Computed values

At the hybrid DFT (HSE06) level, Si on Al's site in alpha-Al2O3 [R-3c] (net spin 0 μB at charge -1 and 1 μB at charge -2) (remark: it has rearranged away from the named sites) shows a mass-weighted displacement ΔQ between charge states -1 and -2 of 3.45 amu^½ Å and a maximum atomic displacement between charge states -1 and -2 of 0.40 angstrom.

At the HISS + one-dimensional multiphonon theory with HSE06 coupling level, a nitrogen vacancy paired with a substitutional boron impurity at the aluminum site in wurtzite aluminum nitride (μ_tot(q = +3) = 0 μB, μ_tot(q = +2) = 1 μB) (remark: the repulsion is overstated; such values missed their lab check badly, and real capture can be far faster) shows a direct multiphonon hole capture cross-section at 300 K, charge state +2 of 5.2e-22 cm².